Compound; Case; Method; Remark; Log10 of the rate constant of crossing the barrier in s⁻¹ (from the adsorbed state, 25 °C); Log10 of the rate constant of crossing the barrier in s⁻¹ (from the adsorbed state, 250 °C); Log10 of the rate constant of crossing the barrier in s⁻¹ (from the adsorbed state, 600 °C)
silicon (100)-(2×1) surface whose dimers each carry one NH2 and one H, with NH2 always on the same side of the row; etch step (*Si)2(*SiH)Si(NH2) + H2O(g) + H2O(g) → (*Si)(*SiH)Si(NH2)(OH) + *SiH + H2O(g) (H2O breaking the Si-Si back bond, with a second H2O as the proton's relay), 1.18 nm² slab model; transition-state theory on HSE06-D3(BJ)//r2SCAN+rVV10 with a ωB97M-V cluster correction; r2SCAN+rVV10 missed its lab check on barriers; -19.6; -6.4; 0.6